Simulation summary

Within r2SCAN+rVV10, Y4Bi2S9 (space group P-3c1, #165) is found to have a pressure coefficient of the band gap dE_g/dP of -29.1 meV/GPa, a theoretical volumetric deformation potential of the energy gap of 2.12 eV, a theoretical change in the smallest direct energy gap per unit volumetric strain of 1.80 eV and a bulk modulus B of 72.9 GPa.
Within r2SCAN+rVV10, C7H20ClO2PSi2 (space group P-1, #2) is found to have a pressure coefficient of the band gap dE_g/dP of 271 meV/GPa, a theoretical volumetric deformation potential of the energy gap of -2.05 eV, a theoretical change in the smallest direct energy gap per unit volumetric strain of -2.09 eV and a bulk modulus B of 7.6 GPa.
Ag2NiTi2S6 (space group P-31m, #162) was studied in r²SCAN, where its pressure coefficient of the band gap dE_g/dP equals -35.5 meV/GPa, its theoretical volumetric deformation potential of the energy gap equals 2.43 eV, its theoretical change in the smallest direct energy gap per unit volumetric strain equals 2.04 eV, its volume dependence of the magnetic moment, ∂ln m/∂ln V equals 0.04 and its bulk modulus B equals 68.4 GPa.
Within r²SCAN, CaAg(SeO3)2 (space group C2/c, #15) is found to have a pressure coefficient of the band gap dE_g/dP of -1.4 meV/GPa, a theoretical volumetric deformation potential of the energy gap of 0.05 eV, a theoretical change in the smallest direct energy gap per unit volumetric strain of -0.07 eV, a volume dependence of the magnetic moment, ∂ln m/∂ln V of 0.04 and a bulk modulus B of 37.6 GPa.